Computed values

Y2MnGa3 in P63/mmc, (10-10)-oriented surface, 9.5 Å film by HSEsol -> work function 3.16 eV